Simulation summary

## tetragonal YRu2GeSi [I4mm], +3% biaxial strain in the (001) plane
PET-OMat-S (machine-learned potential) results
remark: without LO-TO splitting
top zone-centre optical mode: 363 cm⁻¹

## tetragonal MgZn4O5 [I-4]
GGA-PBEsol results
remark: without LO-TO splitting
top zone-centre optical mode: 539 cm⁻¹

## MoIr2Al [P4/mmm]
DFT-LDA results
remark: without LO-TO splitting
top zone-centre optical mode: 389 cm⁻¹

## cubic ScCdAu4 [F-43m]
HSE results
remark: without LO-TO splitting
top zone-centre optical mode: 231 cm⁻¹

## cubic NbPtGa [F-43m]
r²SCAN results
remark: without LO-TO splitting
top zone-centre optical mode: 213 cm⁻¹

## monoclinic GaSeI [C2/m]
HSE06+D3 results
remark: without LO-TO splitting
top zone-centre optical mode: 290 cm⁻¹

## rhombohedral BaSrAsI [R3m], +1.6% biaxial strain in the (11-20) plane
MACE-MPA-0 (machine-learned potential) results
remark: without LO-TO splitting
top zone-centre optical mode: 136 cm⁻¹

## tetragonal rubidium tetrachlorozincate (Rb2ZnCl4) [I4/mmm]
AM05 results
remark: without LO-TO splitting
top zone-centre optical mode: 217 cm⁻¹

## tetragonal In3AlP4 [I-42m], -0.8% biaxial strain in the (100) plane
r²SCAN results
remark: without LO-TO splitting
top zone-centre optical mode: 420 cm⁻¹

## cubic Ag3NbS4 [I-43m]
PET-OMAD-S (machine-learned potential) results
remark: without LO-TO splitting
top zone-centre optical mode: 383 cm⁻¹

## hexagonal WMoSi2 [P-6m2]
PET-OMAD-S (machine-learned potential) results
remark: without LO-TO splitting
top zone-centre optical mode: 449 cm⁻¹

## Ag9Li [P4/mmm]
r²SCAN results
remark: without LO-TO splitting
top zone-centre optical mode: 334 cm⁻¹

## monoclinic AuNO2F6 [P2/m]
PBEsol+D3(BJ) results
remark: without LO-TO splitting
top zone-centre optical mode: 2386 cm⁻¹

## Si4GeSn3 [Pmm2]
HSE results
remark: without LO-TO splitting
top zone-centre optical mode: 442 cm⁻¹

## tetragonal Zr2Ag3 [P4/nmm], -1% biaxial strain in the (100) plane
PET-MAD-S 1.6 (machine-learned potential) results
remark: without LO-TO splitting
top zone-centre optical mode: 204 cm⁻¹

## trigonal Al3PN2 [P3m1]
PET-OMAD-S (machine-learned potential) results
remark: without LO-TO splitting
top zone-centre optical mode: 713 cm⁻¹

## CuAu2AgIn [P3m1]
r²SCAN results
remark: without LO-TO splitting
top zone-centre optical mode: 182 cm⁻¹

## monoclinic SrCaAl2Si2O8F2 [C2], -2.25% biaxial strain in the (010) plane, other dimensions held
GGA-PBEsol results
remark: without LO-TO splitting
top zone-centre optical mode: 972 cm⁻¹

## cubic Cs2NaZnF6 [Fm-3m]
SevenNet-l3i5 (machine-learned potential) results
remark: without LO-TO splitting
top zone-centre optical mode: 335 cm⁻¹

## HfNbSi2C4 [P3m1], -2.25% biaxial strain in the (0001) plane, other dimensions held
HSE results
remark: without LO-TO splitting
top zone-centre optical mode: 868 cm⁻¹

## cubic KAg3SnSe4 [P-43m]
r²SCAN results
remark: without LO-TO splitting
top zone-centre optical mode: 243 cm⁻¹

## L12 trinickel silicide, +4.5% shear strain between [110] and [001]
HSE12s results
remark: without LO-TO splitting
top zone-centre optical mode: 348 cm⁻¹

## orthorhombic HfPb2GeO8 [Cmmm]
PET-OMAD-S (machine-learned potential) results
remark: without LO-TO splitting
top zone-centre optical mode: 709 cm⁻¹

## rhombohedral K2ZnGeCl6 [R3], +3% biaxial strain in the (10-10) plane, other dimensions held
PET-OMAD-S (machine-learned potential) results
remark: without LO-TO splitting
top zone-centre optical mode: 343 cm⁻¹